Computed values

Compound	Space group	Method	Remark	Magnetization M [μB per atom]
ErBO₃	No. 167	r²SCAN	4f moments left out	0.00